At the r2SCAN level, Th₂AsON in P3m1 shows a net spin moment of 0.00 μB per atom.